Computed values

We ran HSE06 on r2SCAN+rVV10 geometries on a free-standing (112) film of 8 cation layers cut from tetragonal (P42/nmc) Hf0.5Zr0.5O2 (indexed on a 3.6 × 3.6 × 5.2 Å cell, Hf and Zr in alternate planes, with 1 × (3 O replaced by 2 N) on each face per 37 Å² cell) (remark: not checked against measurements; it may have no barrier to the lower form; only metastable) and found that its surface energy σ (mean of both faces, relative to the crystal and free NH3 and H2O at 0 K) is 3.3 J m⁻², its total energy referenced to the monoclinic (P21/c) bulk crystal and isolated NH3 and H2O at T = 0 K is 1071.6 meV per cation and its absolute vacuum-level difference between the two surfaces is 0.08 eV.